First-principles data

PBEsol+D3 run on CdZnSeTe in Pm, (001)-plane biaxial strain: +2% finished: hole effective mass (harmonic mean over directions) = 0.178 m_e
GGA-PBEsol run on ZrPtS2Se2, 2D form, uniaxially strained by +1.5% along a shortest lattice vector finished: hole effective mass (harmonic mean over directions) = 0.670 m_e, energy relative to the unstrained structure = 1.901 meV atom⁻¹, uniaxial stress (tension positive) = 1.146 N/m
revPBE+D3(BJ) run on Ge2N2O in Cmc2_1, (010) biaxial strain, ε_∥ = -3%, ε_⊥ = 0 finished: hole effective mass (harmonic mean over directions) = 1.635 m_e, energy relative to the unstrained structure = 16.62 meV atom⁻¹, half-trace of the in-plane stress tensor (compression negative) = -6.969 GPa
r2SCAN+D3(BJ) run on H2SeO3 in P1 (remark: doubtful) finished: hole effective mass (harmonic mean over directions) = 2.631 m_e
r²SCAN run on InGaAlP3 in Cm, (100)-plane biaxial strain: +1.5% finished: hole effective mass (harmonic mean over directions) = 0.249 m_e
MS2 run on SnGeSe4 in I-4, +0.75% biaxial strain in the (001) plane finished: hole effective mass (harmonic mean over directions) = 0.533 m_e, energy relative to the unstrained structure = 0.053 meV atom⁻¹, half-trace of the in-plane stress tensor (compression negative) = 0.067 GPa
rev-vdW-DF2 run on alpha-AsS, +1.8% shear deformation between [010] and [001] finished: hole effective mass (harmonic mean over directions) = 1.187 m_e, energy relative to the unstrained structure = 0.383 meV atom⁻¹, shear stress τ = 0.256 GPa
GGA-PBEsol run on fluorite ThO2, (001)-plane biaxial strain: -1% (remark: doubtful) finished: hole effective mass (harmonic mean over directions) = 1.176 m_e
GGA-PBE run on CaZrO3 in Cm, -0.8% biaxial strain in the (010) plane (remark: doubtful) finished: hole effective mass (harmonic mean over directions) = 2.557 m_e
PBE+D3 run on KAuO2 in Cmcm, +1% [001] uniaxial strain (remark: doubtful) finished: hole effective mass (harmonic mean over directions) = 2.268 m_e
GGA-PBE run on GeSb2Se2Te2, 2D form, biaxial in-plane strain ε = -0.75% finished: hole effective mass (harmonic mean over directions) = 0.401 m_e
rSCAN run on thortveitite-type In2Ge2O7, at p = 12 GPa finished: hole effective mass (harmonic mean over directions) = 1.676 m_e
AM05 run on Ti2N2O in Cmc2_1, (010)-plane biaxial strain: -0.75% (remark: doubtful) finished: hole effective mass (harmonic mean over directions) = 1.839 m_e
GGA-PBE run on SnGe3Se4, 2D form, biaxial in-plane strain ε = -1.6% finished: hole effective mass (harmonic mean over directions) = 0.158 m_e, energy relative to the unstrained structure = 4.037 meV atom⁻¹, avg. in-plane σ_2D (tension > 0) = -0.912 N/m
LDA run on Cs4HfGeCl12 in R-3m (remark: doubtful) finished: hole effective mass (harmonic mean over directions) = 2.156 m_e
GGA-PBEsol run on SiO2 in P6222 (remark: doubtful) finished: hole effective mass (harmonic mean over directions) = 2.671 m_e